Computed values

| Compound | Theory | Remark | Dielectric constant κ (static) |
|---|---|---|---|
| amorphous Si0.9Zn0.1O1.9 | DFT (r2SCAN) | a learned potential made the glass | 4.31 |
| amorphous Zn0.6Ga0.22Hf0.18O1.29 | DFT (r2SCAN) | a learned potential made the glass | 13.9 |
| amorphous Ge31Se69 | DFT (r2SCAN) | a learned potential made the glass | 8.20 |
| amorphous Zn0.52Ga0.36In0.12O1.24 | DFT (r2SCAN) | a learned potential made the glass | 13.2 |